First-principles data

PBE0-D3(BJ)/SMD//B3LYP-D4 with no outer waters predicts that the aqueous conversion of [Sc(HO2)2(H2O)4]⁺ (distorted dodecahedral, singlet, ligand bound by 2 O and 2 OH, protonated at coordinated O ×2) to [Sc(HO2)2(H2O)3]⁺ (pentagonal bipyramidal, singlet, ligand bound by 2 O and 2 OH, protonated at coordinated O ×2) (balanced by liquid water; ligand, in any protonation state: peroxide) (remark: not checked against measurements) has a standard Gibbs free energy change at 25 °C of 1.1 kJ/mol. PBE0-D3(BJ)/SMD//B3LYP-D4 gives the reaction of Hf(OH)$_3$-NHHf(OH)$_3$ (a model cluster for the oxidized hafnium nitride surface) with H$_2$O$_2$ in water that breaks the Hf–N bond without O–O cleavage (3 additional explicit water molecules, 1 M etchant, pathway in which the metal first binds the incoming group) (remark: this method missed its lab check; the metal has fewer neighbors than in many solids, so may react far more easily than its film; the metal may hold too few waters; ωB97M-V's barriers on metals are below measured ones; forms with a further bridge, which can be much lower, were left out) a ΔG‡(25 °C, largest rise from reactants or any earlier minimum) of 57.9 kJ/mol and a log₁₀(k$_{TST}$/s⁻¹) per bond (25 °C, [etchant] = 1 M) of 2.6. r2SCAN + SOC + Boltzmann transport gives YCo2B2 in I4/mmm (remark: the same calculation in r2SCAN missed its lab check) an EMFP at 295 K, ∥ a (ρλ product / phonon-limited resistivity) of 12.5 nm, an EMFP at 295 K, ∥ c (ρλ product / phonon-limited resistivity) of 10.7 nm, an electron mean free path along [100], weighted by contribution to the current, at 295 K of 12.9 nm and a λ$_e$ along c (current-weighted, T = 295 K) of 11.5 nm. RPBE ΔSCF on r2SCAN+rVV10 geometries gives an O atom (bonded to 2 O) of intact adsorbed O3 on Ru(0001) with a quarter monolayer of atomic oxygen adsorbed at hcp hollows in a (2×2) arrangement (0.99 nm⁻² coverage) (remark: at best metastable, as a reacted form is lower) an O 1s core-level binding energy relative to E$_F$ (calibrated against one experimental peak) of 532.24 eV.